Simulation summary

Task: estimate the r2SCAN result for TaCoRh (space group C2/m).
Answer: minimum distance from Rh to its nearest neighbors 2.627 Å and maximum distance from Rh to its first-shell neighbors 2.788 Å

Task: estimate the r2SCAN result for Rh3Cu6InSn2 (space group C2/m).
Answer: minimum distance from Rh to its nearest neighbors 2.686 Å and maximum distance from Rh to its first-shell neighbors 2.739 Å